Simulation summary

We ran a collision-limit estimate on r2SCAN-D4//PBE0-D3(BJ) on the gas-phase reaction GaEt3(OH2) → GaEt3 + H2O (remark: not checked against measurements) and found that its log10 of the upper-bound first-order rate constant (s⁻¹) in the high-pressure limit at 200 °C is 12.4 and its log10 of the upper-bound first-order rate constant (s⁻¹) in the high-pressure limit at 300 °C is 13.0.
When tricarbonyl(cycloheptatriene)molybdenum adsorbed on a full inhibitor layer of bis(dimethylamino)dimethylsilane (bound by SiMe2(NMe2)2 + H* → SiC4H12N* + C2H7N; 1.8 per nm²), less one molecule per cell, on amorphous Al2O3 with 7.2 OH per nm² (1.11 nm² cell, gas at 10 Pa) is calculated with transition-state theory on ωB97M-V//r2SCAN+rVV10 (remark: not checked against measurements; one patch of a glass that a learned potential made; the slab has a lower form; with estimated vibrations), the log10 of the fractional coverage of physisorbed or chemisorbed intact molecules in equilibrium with the gas at 250 °C, not counting reactions is -4.9.